First-principles data

Sb<sub>4</sub>As<sub>3</sub>I<sub>3</sub> (space group #12), under biaxial strain of +1% in the (001) plane; PBE+D3(BJ); density of electronic states g(E) within roughly 0.2 eV on either side of the Fermi level 0.435 states/eV per atom; strain energy 0.897 meV per atom; ⟨σ<sub>∥</sub>⟩ (tension positive) 0.538 GPa
SiNiGe (space group #194); PBEsol; density of electronic states g(E) within roughly 0.2 eV on either side of the Fermi level 0.776 states/eV per atom
Ti<sub>2</sub>PtPdSi<sub>4</sub> (space group #6), +1% [010] uniaxial strain; PBE; density of electronic states g(E) within roughly 0.2 eV on either side of the Fermi level 0.442 states/eV per atom; strain energy 0.348 meV per atom; applied uniaxial stress (σ > 0 for tension) 0.780 GPa
AuCu2 (space group P-3m1), -3% uniaxial strain along [0001]; LDA; density of electronic states g(E) within roughly 0.2 eV on either side of the Fermi level 0.280 states/eV per atom; mean Fermi velocity ⟨v<sub>F</sub>⟩ 10.65 10⁵ m/s; applied uniaxial stress (σ > 0 for tension) -5.999 GPa
Hf<sub>2</sub>W<sub>2</sub>C<sub>3</sub> (space group #166), +1.5% [0001] uniaxial strain; r2SCAN; density of electronic states g(E) within roughly 0.2 eV on either side of the Fermi level 0.494 states/eV per atom
TiW (space group #65), (010) in-plane biaxial strain of +1.6%, no out-of-plane cell relaxation; WC; density of electronic states g(E) within roughly 0.2 eV on either side of the Fermi level 1.464 states/eV per atom; mean Fermi velocity ⟨v<sub>F</sub>⟩ 3.817 10⁵ m/s
CsGaRe<sub>2</sub>O<sub>6</sub> (space group #123), under biaxial strain of -2% in the (001) plane; PBEsol; density of electronic states g(E) within roughly 0.2 eV on either side of the Fermi level 0.555 states/eV per atom; spin polarization P close to the Fermi level -29.96 %; ⟨σ<sub>∥</sub>⟩ (tension positive) -8.550 GPa
AuGaS2 (space group C2/m); PBEsol; density of electronic states g(E) within roughly 0.2 eV on either side of the Fermi level 0.297 states/eV per atom; mean Fermi velocity ⟨v<sub>F</sub>⟩ 5.639 10⁵ m/s
zinc blende gallium bismuthide (space group #216); PBEsol; density of electronic states g(E) within roughly 0.2 eV on either side of the Fermi level 0.131 states/eV per atom
Fe<sub>4</sub>RhCo<sub>3</sub> (space group #123), external pressure of 9 GPa; r2SCAN; density of electronic states g(E) within roughly 0.2 eV on either side of the Fermi level 0.489 states/eV per atom; spin polarization P close to the Fermi level -46.86 %; highest spin magnetic moment among all atomic sites 3.141 μ_B
Ag2Cd (space group Immm), +1.2% biaxial strain in the (001) plane; PBE; density of electronic states g(E) within roughly 0.2 eV on either side of the Fermi level 0.296 states/eV per atom; ⟨σ<sub>∥</sub>⟩ (tension positive) 1.282 GPa
Nb2AsP (space group Imm2), -2.25% biaxial strain in the (001) plane; PBEsol; density of electronic states g(E) within roughly 0.2 eV on either side of the Fermi level 0.195 states/eV per atom; strain energy 19.03 meV per atom; ⟨σ<sub>∥</sub>⟩ (tension positive) -8.171 GPa